Computed values

Q: What does DFT (LDA) give for Ir4P5N3 (P1, No. 1) (remark: doubtful: the gap is so narrow that the bands may be inverted)?
A: The hole mass (harmonic mean over directions) is 0.292 m_e.

Task: estimate the hybrid DFT (HSE06) result for NbW3Mo6 (P2_1/m, No. 11).
Answer: density of states within about 0.4 eV of the Fermi level 0.380 states/eV per atom

Task: estimate the DFT (r2SCAN) result for a neutral missing Sb atom (next to 3 Al and 1 Ga) in Ga3AlP2Sb2 (P3m1, No. 156) (32-atom supercell, referenced to the pure elements).
Answer: defect formation energy 2.91 eV

Task: estimate the rVV10 result for a free-standing 2D crystal of GeRhTe3 (R-3, No. 148) (1-layer).
Answer: cleavage energy 0.42 J/m2